Calculated properties

crystal & space group & theory & remark & mixing energy relative to Sr$_{2}$Pd$_{3}$ZnGa$_{4}$ and Sr$_{2}$Pd$_{3}$ZnAl$_{4}$ in the P$\bar{4}$m2 structure [meV/atom] \\
\hline
Al$_{7}$GaPd$_{6}$Sr$_{4}$Zn$_{2}$ & I$\bar{4}$2m & BEEF-vdW & doubtful: it includes the strain energy of another functional's geometry & 5.422 \\